Within r2SCAN+rVV10, C3H6K2N10O4 (P-1) is found to have a mh* (∥ a) of 3.7 m0 and an effective mass of holes at 13° to the ac-plane normal of 34 m0.

Within r2SCAN+rVV10 shifted to the HSE06 gap, C7H9N3O (P21/c) is found to have a long-wavelength refractive index of 1.84, an ε_inf of 3.38, a refractive index n (λ = 589 nm) of 1.92, a Δn(λ → ∞) of 0.318, a birefringence Δn at 589 nm of 0.396 and a constringence of 13.

Mg2FeTaO6 (R3) was studied in r2SCAN+U, where its me* (∥ ab) equals 29 m0.

Within r2SCAN+U, Mn3Fe3Te2O16 (P1) is found to have a me* of 2.50 m0.